Simulation summary

r2SCAN + T-matrix and Boltzmann transport run on monoclinic HfO2 in P2_1/c, substitutional iron on the hafnium site, q = -2, S = 4/2, n_def = 1×10²⁰ cm⁻³, without phonon–carrier scattering, orientational average (remark: this method missed its lab check on dopants that give free carriers; the defect's scattering is probably a little low; leaves out scattering by the defect's spin or reorientation; the host's anharmonic force constants fit less well than usual) finished: reduction in lattice thermal conductivity at 300 K = 14 %, 1/κ_defective − 1/κ_pristine at 300 K = 13 m K/kW
r2SCAN + T-matrix and Boltzmann transport run on zinc-blende SiC, substitutional platinum on the silicon site, defect charge +1, spin moment 1 μB, 1×10²⁰ defects per cm³, phonon-electron scattering not included (remark: this method missed its lab check on dopants that give free carriers; the defect's scattering is probably a little low; leaves out scattering by the defect's spin or reorientation; rough, as its electronic state depends on the k-points; sensitive to a small gap between the defect's levels) finished: reduction in lattice thermal conductivity at 300 K = 82 %, 1/κ_defective − 1/κ_pristine at 300 K = 9.2 m K/kW